Simulation summary

r²SCAN gives S at the O position (S(O)) (5-fold site) in NiSr₂PoO₆ in C2/m (1 of 18 replaced) a cell length a of 9.918 Å, a cell length b of 5.623 Å, a lattice constant c of 5.741 Å, a mean distance between the dopant and the closest atom of 2.118 Å and a change in average atomic volume of 4.256 %.
HSE06 predicts that the (010) surface of Ta3O7F in Cmmm (10.7 Å film) has an ionization potential of 6.54 eV.
N12-SX gives Cs₂TeCl₄Br₂(100) in I4/mmm (11.3 Å slab) a calculated energy gap of 3.26 eV.
mBEEF predicts that S at the O position (S(O)) (1-fold site) in V₂TiBaO₈ in P-3m1 (1 of 24 replaced) (remark: doubtful: it includes the strain energy of another functional's geometry) has a substitutional energy of 2.46 eV.
r²SCAN gives the (110) surface of Hf5Ru4In in P4/mmm (6.7 Å film) a density of electronic states g(E) within roughly 0.2 eV on either side of the Fermi level of 0.799 states/eV per atom.
LAK gives Ti at the Ni position (Ti(Ni)) in B2 AlNi (1 of 16 replaced) a density of electronic states g(E) within roughly 0.4 eV on either side of the Fermi level of 0.467 states/eV per atom, a spin polarization near the Fermi level of -11.79 %, a total spin moment per cell of 3.196 Bohr magnetons and a largest on-site spin moment of 1.044 Bohr magnetons.
HSE06 predicts that a neutral Mg vacancy in KMgAuSe2 in P2/c (30-atom cell) has a calculated largest Eg near the Fermi energy of 1.810 eV and a calculated energy gap between occupied and unoccupied states of 1.810 eV.
HSE06 gives Al₄CuPdCa₂(010) in Amm2 (10.4 Å slab) a density of electronic states g(E) within roughly 0.2 eV on either side of the Fermi level of 0.399 states/eV per atom.
BLYP predicts that Li at the W position (Li(W)) in hexagonal WSi₂ (1 of 9 replaced) (remark: doubtful: it includes the strain energy of another functional's geometry) has a substitutional energy of 0.32 eV.
r²SCAN gives Pd₃Ca₂ in P4/mbm (remark: doubtful) a density of electronic states g(E) within roughly 0.2 eV on either side of the Fermi level of 0.321 states/eV per atom.
HSE06 predicts that an atomically thin sheet of NiCl₂ in P6₃mc (1L) has an ionization potential of 8.07 eV.
PET-MAD-S 1.6 (machine-learned potential) gives Sr4Ca6Pd3Ir in P1 a G_VRH of 12.86 GPa, a Young's modulus (Voigt–Reuss–Hill average) of 33.16 GPa, a maximum phonon frequency at Γ (simulation cell) of 211.6 cm-1, an enthalpy of mixing ΔH_mix from the C2/m end members Sr₂Ca₃Ir₂ and Sr₂Ca₃Pd₂ of -8.155 meV per atom, a VRH Poisson's ratio of 0.290 and a longitudinal sound velocity vl (polycrystalline) of 3.245 km s⁻¹.
HSE06+D3(BJ) predicts that a neutral S-on-Te antisite defect (S(Te)) (site 3 of 3) in Ga₈Te₃SeS₄ in P1 (calculated in a cell of 32 atoms) has a calculated largest Eg near the Fermi energy of 1.364 eV and a calculated energy gap between occupied and unoccupied states of 1.364 eV.
MS-PBEl predicts that a neutral Mg-on-Pd antisite defect (Mg(Pd)) in CuPdMgO₄ in Imma (28-atom supercell, referenced to the pure elements) (remark: doubtful: it includes the strain energy of another functional's geometry) has a defect formation enthalpy ΔHf of -3.79 eV.
r2SCAN+SOC predicts that RuB(100) in Immm (7.2 Å slab) has a calculated energy gap of 0.00 eV.
AK13 predicts that a neutral vacant Ga site (Va(Ga)) in GaInB₂As₄ in P1 (calculated in a cell of 32 atoms) has a calculated largest Eg near the Fermi energy of 0.859 eV and a calculated energy gap between occupied and unoccupied states of 0.000 eV.